Computed values

1. Si in place of one Mo atom 1.1 Å below the Si-terminated tetragonal MoSi2(112) surface, Si relaxes off the site: rev-vdW-DF2 (remark: a host atom moved far off its site) height of Si relative to the top atomic plane of the clean surface -0.34 Å, off-site relaxation distance of silicon 1.31 Å, distance from the Si atom to its nearest Si neighbor 2.37 Å, q_Bader(Si) -0.10 e, greatest distance moved by a host atom 1.22 Å
2. Si in place of one Ti atom 3.8 Å below the Si/Ti-terminated Ti5Si3(0001) surface: rev-vdW-DF2 height of Si relative to the top atomic plane of the clean surface -3.85 Å, off-site relaxation distance of silicon 0.01 Å, closest silicon–titanium contact distance 2.48 Å, distance from the Si atom to its nearest Si neighbor 2.61 Å, q_Bader(Si) -0.34 e, greatest distance moved by a host atom 0.14 Å
3. Mo3Si(110) slab containing one Si_Mo antisite defect 0.6 Å from its Si-terminated surface: rev-vdW-DF2 height of Si relative to the top atomic plane of the clean surface -0.70 Å, off-site relaxation distance of silicon 0.29 Å, closest silicon–molybdenum contact distance 2.52 Å, distance from the Si atom to its nearest Si neighbor 2.59 Å, q_Bader(Si) -0.01 e, greatest distance moved by a host atom 0.14 Å
4. substitutional Si at a site 2.3 Å below the Pd(111) surface: rev-vdW-DF2 height of Si relative to the top atomic plane of the clean surface -2.14 Å, off-site relaxation distance of silicon 0.12 Å, closest silicon–palladium contact distance 2.59 Å, q_Bader(Si) 0.76 e, greatest distance moved by a host atom 0.09 Å